According to r2SCAN+rVV10, Ir$_{2}$Pt in P$\bar{3}$m1 has a bulk modulus of 350 GPa. According to r²SCAN, a (121) slab of BaAu$_{3}$In$_{3}$ in Pmmn has a surface energy of 0.7 J/m2. At the r²SCAN level, τ-boride V$_{2}$Co$_{21}$B$_{6}$ shows a shear modulus of 106 GPa and a Young's modulus of 276 GPa. According to r²SCAN, La7Ga16WO36 in Cm has a density of 6.18 g/cm³, an energy above competing phases of 93 meV/atom and a cohesive energy of 5.56 eV/atom. At the r²SCAN level, Pr4Cu3Bi8 in P-4m2 (remark: 4f moments left out) shows a net magnetic moment of 0.0 μB/atom. At the r2SCAN+rVV10 level, Dy$_{3}$Co$_{6}$Sn$_{5}$ in Immm (remark: 4f moments left out) shows a net magnetic moment of 0.0 μB/atom. According to r²SCAN, MnPdAs in F$\bar{4}$3m has a formation energy of -0.4 eV/atom. At the r²SCAN level, NaCu$_{3}$Sb$_{2}$ in R$\bar{3}$m shows a density of 6.24 g/cm³, an energy above competing phases of 2 meV/atom, a cohesive energy of 3.13 eV/atom and a states at Fermi level of 0.24 per eV per atom. According to HSE06, PtSeS in P3m1 has a theoretical least direct gap of 1.17 eV. At the r²SCAN level, a C interstitial (C$_{i}$) in Ni$_{2}$Sn in P6$_{3}$/mmc shows a volume that one added C atom takes up of 15.3 Å³ and a change of the cell's net moment with one C atom added of 0.00 μB. At the r²SCAN level, a (103) slab of AcSi$_{2}$ in I4$_{1}$/amd shows a work function of 3.8 eV. According to r2SCAN+rVV10, CoAl15Sb12As4 in R3m has a net magnetic moment of 0.1 μB/atom.